Computed values

LaIrP(110) (space group I4$_1$md, no. 109) (thickness t = 5.8 Å) was studied in r2SCAN meta-GGA, where its density of electronic states g(E) within roughly 0.2 eV on either side of the Fermi level equals 0.423 states/eV per atom.

Within r2SCAN meta-GGA, LuOs$_2$Si$_2$ (space group I4/mmm, no. 139) is found to have a density of electronic states g(E) within roughly 0.2 eV on either side of the Fermi level of 0.559 states/eV per atom.

Within DFT (PBE), HfBiZn (space group P4/mmm, no. 123) is found to have a density of electronic states g(E) within roughly 0.2 eV on either side of the Fermi level of 0.636 states/eV per atom.

Within DFT (PBEsol), the (111) surface of L12 Ni3Fe (space group Pm-3m) (8.1 Å film) is found to have a density of electronic states g(E) within roughly 0.2 eV on either side of the Fermi level of 0.818 states/eV per atom, a spin polarization near the Fermi level of -67.70 % and a maximum local spin moment of 2.912 μB.

half-Heusler NiMnSb(110) (thickness t = 6.3 Å) was studied in DFT (PBEsol) (remark: doubtful), where its density of electronic states g(E) within roughly 0.2 eV on either side of the Fermi level equals 0.376 states/eV per atom.

Within DFT (PBEsol), BeGeAs$_2$(11$\bar{2}$0) (space group R3m, no. 160) (thickness t = 5.7 Å) is found to have a density of electronic states g(E) within roughly 0.2 eV on either side of the Fermi level of 0.278 states/eV per atom.

RuFe$_2$Ni (space group P4/mmm, no. 123) was studied in DFT-LDA, where its density of electronic states g(E) within roughly 0.2 eV on either side of the Fermi level equals 1.888 states/eV per atom, its mean Fermi velocity ⟨v$_F$⟩ equals 1.696 10⁵ m/s, its spin polarization near the Fermi level equals -27.20 % and its maximum local spin moment equals 2.460 μB.

Within r2SCAN meta-GGA, the (110) surface of L10 NiFe (space group P4/mmm) (3.5 Å film) is found to have a density of electronic states g(E) within roughly 0.2 eV on either side of the Fermi level of 0.902 states/eV per atom, a spin polarization near the Fermi level of -67.85 % and a maximum local spin moment of 3.092 μB.

The (001) surface of rock-salt TaC (space group Fm-3m) (11.2 Å film) was studied in WC, where its density of electronic states g(E) within roughly 0.2 eV on either side of the Fermi level equals 0.333 states/eV per atom.

Within WC, B2 RuSi (remark: doubtful) is found to have a density of electronic states g(E) within roughly 0.2 eV on either side of the Fermi level of 0.116 states/eV per atom.

Within r2SCAN+rVV10, a freestanding sheet of YCI (space group C2/m, no. 12) (2-layer-thick film) is found to have a density of electronic states g(E) within roughly 0.2 eV on either side of the Fermi level of 0.293 states/eV per atom.

ordered PtSe$_{1.5}$Te$_{0.5}$ (space group P3m1, no. 156) was studied in r2SCAN meta-GGA, where its density of electronic states g(E) within roughly 0.2 eV on either side of the Fermi level equals 0.254 states/eV per atom.

Within DFT (PBE), ordered NiGe$_{0.5}$Si$_{0.5}$(100) (space group Pmn2$_1$, no. 31) (thickness t = 10.2 Å) is found to have a density of electronic states g(E) within roughly 0.2 eV on either side of the Fermi level of 0.400 states/eV per atom.

Within DFT-LDA, the (010) surface of NbMnP (space group Pnma) (7.1 Å film) is found to have a density of electronic states g(E) within roughly 0.2 eV on either side of the Fermi level of 0.947 states/eV per atom, a spin polarization near the Fermi level of -19.45 % and a maximum local spin moment of 2.608 μB.

Within DFT (PBEsol), L11 PtCu (space group R$\bar{3}$m, no. 166) is found to have a density of electronic states g(E) within roughly 0.2 eV on either side of the Fermi level of 0.446 states/eV per atom and a mean Fermi velocity ⟨v$_F$⟩ of 7.171 10⁵ m/s.

Within DFT (PBE), Ti2NbN3 (space group Immm) is found to have a density of electronic states g(E) within roughly 0.2 eV on either side of the Fermi level of 0.426 states/eV per atom.